Simulation summary

crystal & space group & system & method & result \\
\hline
tetragonal SrPdPtSn2 & P4/nmm, No. 129 & - & r²SCAN & volume 23.2 Å³ per atom \\
tetragonal Cs2NaMnF6 & I4/mmm, No. 139 & - & r2SCAN+U & mean electron mass 6.40 electron masses \\
SrGa2As2O7 & R32 & - & r²SCAN & electron mass (in the ab plane) 1.1 m_e \\
rhombohedral K3Sc3ZrSe8 & R-3m, No. 166 & - & HSE06 & calculated band gap 1.86 eV \\
orthorhombic Fe13Ir3 & Amm2, No. 38 & - & r²SCAN & mean Bader basin volume (Fe) 11.2 Å³; mean Bader basin volume (Ir) 17.6 Å³ \\
C11H19ClNNbOSi & P-1 & - & r2SCAN+rVV10 & elastic constant (C11) 15.4 GPa; elastic constant (C12) 6.0 GPa; elastic constant (C13) 6.2 GPa; elastic constant (C22) 20.5 GPa; elastic constant (C23) 8.3 GPa; elastic constant (C33) 21.4 GPa \\
tetragonal Pt6AuSn & P4/mmm, No. 123 & - & r²SCAN & interband ε2 (0.5 eV) 84; interband ε2 (0.75 eV) 55; interband ε2 (1 eV) 35; interband ε2 (1.25 eV) 32; interband ε2 (1.5 eV) 31; interband ε2 (2 eV) 26 \\
monoclinic KIn2CrCl6 & P21/c, No. 14 & - & r2SCAN+U+rVV10 & energy above hull 52 meV/atom; density 3.26 g/cm³ \\
Ra2GdNpO6 & Fm-3m & 237Np Mössbauer spectrum & r²SCAN & isomer shift against NpAl2 (Np) -40 mm/s \\
tetragonal ZrPd2 & I4/mmm, No. 139 & - & r²SCAN & volume 17.2 Å³ per atom \\
monoclinic BaAg3Si2 & C2/m, No. 12 & - & r²SCAN & states at the Fermi level per eV per atom of its element (Ba 5d) 0.59; states at the Fermi level per eV per atom of its element (Ag 4d) 0.11; states at the Fermi level per eV per atom of its element (Si 3p) 0.77 \\
tetragonal AgCuAl2Te4 & I-4, No. 82 & - & r2SCAN+rVV10 & distance to the next valence band 0.04 eV \\
orthorhombic La2Ge & Pnma, No. 62 & - & r²SCAN & nearest neighbours (La–Ge) 3.09 Å \\
tetragonal Tl3Mn2Cl2F5 & I4/mmm, No. 139 & - & r2SCAN+U+rVV10 & electron mass (in the ab plane) 0.76 m_e; electron mass (along c) 0.40 m_e \\
tetragonal Ba5Eu8Zn4O21 & I4/m, No. 87 & - & r²SCAN & electrons per atom (filled shells, Zn 3d) 9.9; band centre from the valence band top (filled shells, Zn 3d) -5.26 eV; electrons per atom (filled shells, O 2p) 5.0; band centre from the valence band top (filled shells, O 2p) -2.16 eV \\
Pt12AgGa3 & P4/mmm & - & r²SCAN & electrons per atom (filled shells, Pt 5d) 8.9; band centre from the Fermi level (filled shells, Pt 5d) -3.37 eV; electrons per atom (filled shells, Ag 4d) 9.8; band centre from the Fermi level (filled shells, Ag 4d) -4.45 eV; electrons per atom (filled shells, Ga 4s) 1.2; band centre from the Fermi level (filled shells, Ga 4s) -7.05 eV \\